r²SCAN gives the neutral Ni vacancy (V_Ni) (site 1 of 3) in MoNi7 (P-6m2) (supercell size: 24 atoms) an electronic density of states near the Fermi level (within about 0.4 eV) of 1.323 states/eV per atom.
HSE06 predicts that EuRhAl4Si2 (P4/mmm) has an electronic density of states near the Fermi level (within about 0.4 eV) of 0.196 states/eV per atom, a spin polarisation near the Fermi level of 5.84 % and a largest local spin magnetic moment μ_spin of 6.918 μB.
rMGGAC gives a Se substitutional on N (Se_N) (next to 3 Nb and 3 Ta) in Ta2Nb3CN4 (P-6m2) (substitution level 1/16) an electronic density of states near the Fermi level (within about 0.4 eV) of 0.261 states/eV per atom.
vdW-DF3-opt1 gives a Li substitutional on Cu (Li_Cu) in dicalcium cuprate (Immm) (substitution level 1/5) an electronic density of states near the Fermi level (within about 0.4 eV) of 0.117 states/eV per atom.
HSE12s predicts that a neutral H interstitial in Y2Rh5P2 (P4/mmm) (36-atom cell) has an electronic density of states near the Fermi level (within about 0.4 eV) of 0.321 states/eV per atom.
LDA predicts that Nb6IrNi (Pm-3) has an electronic density of states near the Fermi level (within about 0.4 eV) of 0.901 states/eV per atom.
GGA-PBEsol predicts that the neutral O vacancy (V_O) (3-fold site) in AgCuFe2O4 (P-6m2) (supercell size: 32 atoms) (remark: doubtful: it relaxed to a cell whose proportions differ from the given one's by over 8%) has an electronic density of states near the Fermi level (within about 0.4 eV) of 0.683 states/eV per atom, a spin polarisation near the Fermi level of -60.35 %, a total spin magnetic moment of the cell of 10.22 μB and a largest local spin magnetic moment μ_spin of 1.548 μB.
GGA-PBEsol gives YNi3Zn2 (Cmmm) an electronic density of states near the Fermi level (within about 0.4 eV) of 0.616 states/eV per atom.
HSE06 gives the neutral Ru vacancy (V_Ru) (site 1 of 2) in ScBiRu2O6 (R3) (supercell size: 30 atoms) (remark: doubtful: the average over energy may be far from the value at the Fermi level itself, and can even change the other way) an electronic density of states near the Fermi level (within about 0.4 eV) of 0.404 states/eV per atom.
r²SCAN gives the neutral Cu vacancy (V_Cu) in ZrNiCuZn (F-43m) (supercell size: 32 atoms) an electronic density of states near the Fermi level (within about 0.4 eV) of 0.689 states/eV per atom.
HSE06 gives an Au substitutional on Co (Au_Co) (site 1 of 2) in MgCo6Zn6 (C2/m) (substitution level 1/12) an electronic density of states near the Fermi level (within about 0.4 eV) of 0.233 states/eV per atom, a spin polarisation near the Fermi level of 20.00 %, a total spin magnetic moment of the cell of 18.95 μB and a largest local spin magnetic moment μ_spin of 1.916 μB.
optB88-vdW gives RuNiCu8Al2 (P3m1) an electronic density of states near the Fermi level (within about 0.4 eV) of 0.537 states/eV per atom.